orthorhombic NbTiO4 (space group F222, No. 22) by GGA-PBE (remark: doubtful) => density of states within about 0.4 eV of the Fermi energy 0.492 states/eV per atom, spin polarisation in the vicinity of the Fermi level 46.56 %
monoclinic Ni8Ge5Si3 (space group Pm, No. 6) by DFT-LDA => density of states within about 0.4 eV of the Fermi energy 0.317 states/eV per atom
cubic Bi3Sr4 (space group I-43d, No. 220) by PBE+D3(BJ) (remark: doubtful) => density of states within about 0.4 eV of the Fermi energy 0.529 states/eV per atom
Cd3SeTe2 (space group C2) by r2SCAN meta-GGA => density of states within about 0.4 eV of the Fermi energy 0.019 states/eV per atom